Task: estimate the PET-MAD-S 1.6 (machine-learned potential) result for trigonal GaBP2 (space group P3m1, #156).
Answer: energy of formation -0.2 eV/atom

Q: What does PBE+U give for monoclinic Mn3Ta2O8 (space group C2/c, #15)?
A: The net moment is 0.0 μB/atom.

Q: What does rev-vdW-DF2 give for trigonal W3TaS2Se6 (space group P3m1, #156)?
A: The volume is 20 Å³/atom.

Q: What does DFT-PBEsol give for orthorhombic Fe2CoNi (space group Pmmm, #47)?
A: The volume is 11 Å³/atom.

Q: What does DFT-PBEsol give for orthorhombic Ba2CaTi3O9 (space group Cmmm, #65)?
A: The lattice constant a is 5.566 Å, the lattice constant b is 16.63 Å, the lattice constant c is 3.927 Å, the density is 5.502 g/cm³ and the mean distance to the nearest neighbour is 2.114 Å.

Q: What does PBE+D3(BJ) give for monoclinic TeCrO6 (space group Pm, #6) (lattice parameters set to WCrO6 values)?
A: The mean distance to the nearest neighbour is 1.731 Å and the mean distance from the Te site to its 4 nearest neighbours is 1.915 Å.

Q: What does DFT-PBE give for hexagonal Pt4GeSi (space group P-6m2, #187)?
A: The energy of formation is -0.3 eV/atom.

Task: estimate the DFT-PBEsol result for GaSbP2 (space group P-4m2).
Answer: volume 24 Å³/atom

Q: What does SevenNet-l3i5 (machine-learned potential) give for SiO2 (space group P6222)?
A: The energy relative to the C2/c structure is 8.40 meV/atom.

Q: What does DFT (LDA) give for tetragonal InAlN2 (space group P4/mmm, #123)?
A: The theoretical smallest direct gap is 2.382 eV.
In experiments on Al0.5In0.5N (alloy, wurtzite, P63mc), the optical gap is 2.56 eV (film, sputtered on sapphire, degenerate n-type 10^20-10^21 cm-3, Burstein-Moss shifted).

Q: What does DFT-PBEsol give for trigonal InGa3Al2N6 (space group P3m1, #156) ((11-20)-plane biaxial strain: +1%)?
A: The volume is 12 Å³/atom.

Q: What does DFT-PBE give for tetragonal SrAl2TiO6 (space group P4/mmm, #123)?
A: The hole mass (harmonic mean over directions) is 0.623 m_e.